- SnSi₂Ge₃ [Pm], neutral point defect Ge_{Si} (site 2 of 4), 24-atom cell, from the pure elements: MACE-MPA-0 (machine-learned potential) formation energy -0.1 eV
- Hf₃FeRh₂(110) surface [P4/mmm], 8.8 Å film: DFT-LDA (remark: doubtful) DOS within ~0.2 eV of EF 0.588 states/eV per atom, maximum local spin moment 0.004 μ_B
- CaLa5Au6 [Immm]: HSE calculated band gap 0.0 eV
- Ni₂Ge₃O₈(100) surface [C2/m], 4.7 Å film: GGA-PBEsol maximum local spin moment 1.442 μ_B
- ordered Ga₀.₈Al₀.₂P₀.₆Sb₀.₄ [Cm]: HISS+SOC (remark: doubtful: the step to a band edge, which was taken from another method's bands, may not hold here) calculated max. energy gap near EF 1.586 eV, calculated energy separation between the highest filled and lowest empty states 1.586 eV
- K₄HgP₂(112̄0) surface [R3̄m], 11.2 Å film: GGA-PBEsol ionisation energy 2.7 eV
- Sc₄Pd₂Al(0001) surface [R3̄m], 14.7 Å film: r²SCAN work function 2.7 eV
- TbRuGa₃ [Pm3̄m], point defect Cu_{Ru}, 1 in 6: GGA-PBEsol (remark: doubtful) substitution energy E_sub 0.7 eV
- Ba₃Mg₂In₇ [R3̄m]: PET-OMat-S (machine-learned potential) (remark: without LO-TO splitting) top zone-centre optical mode 231 cm⁻¹
- SrMg₂H₆ [P4/mmm]: HSE calculated max. energy gap near EF 3.738 eV, calculated energy separation between the highest filled and lowest empty states 3.738 eV
- SrCo4O8 [R-3m], neutral Co vacancy (site 2 of 2), 26-atom cell: BEEF-vdW DOS within ~0.4 eV of EF 0.667 states/eV per atom, spin polarisation near the Fermi level -62.99 %, cell spin magnetic moment 7 μ_B, maximum local spin moment 0.707 μ_B
- Cu₂ZnO₄ [R3m], point defect Au_{Zn} (6-fold site), 1 in 4: r²SCAN+SOC substitution energy E_sub 3.5 eV
- RbAu3Si [R3m]: r²SCAN lowest ω_opt(Γ) (< 0 if imaginary) 44.65 cm⁻¹
- SnGeSe₃ [P2₁/c], sheet, 2 layers: HSE calculated band gap 1.7 eV
- Ti₂W₃, (0001) film, about 9 Å thick ({111} on the underlying cubic axes), with Al for the outermost Ti: GGA-PBEsol mean nearest-neighbor separation 2.599 angstrom, z_max − z_min of the atomic positions 7.830 angstrom, first-neighbor distance from a substitutional site to the film's host atoms 2.645 angstrom
- Ag₅Al [P6̄2m]: r²SCAN lattice constant a 4.984 angstrom, lattice parameter c 4.701 angstrom, ρ 9.297 g/cm^3, mean nearest-neighbor separation 2.841 angstrom, shortest interatomic contact 2.810 angstrom